DFT results

WC-type VN was studied in PW91 (remark: doubtful), where its mean density of states in a window of roughly ±0.2 eV centred on EF equals 0.155 states/eV per atom.
SnGe (space group Imm2) ((010)-plane biaxial strain: +2%) was studied in DFT-r2SCAN (remark: doubtful), where its mean density of states in a window of roughly ±0.2 eV centred on EF equals 0.092 states/eV per atom.
Co2GeSi (space group P2_1/m) was studied in DFT-PBEsol, where its mean density of states in a window of roughly ±0.2 eV centred on EF equals 0.601 states/eV per atom, its DOS spin polarization near EF equals -23.09 % and its largest local spin magnetic moment μ_spin equals 0.305 Bohr magnetons.
Within DFT-PBE, Hf5Al2C3 (space group R-3m) (at the lattice parameters of Ti5Al2C3) is found to have a mean density of states in a window of roughly ±0.2 eV centred on EF of 0.275 states/eV per atom.